ZrIrSb (F-43m) (at 600 K) was studied in DFT-r2SCAN, where its ω at 50% κ_ph accumulation (100 nm grains) equals 90 cm^-1 and its ω at 90% κ_ph accumulation (100 nm grains) equals 158 cm^-1.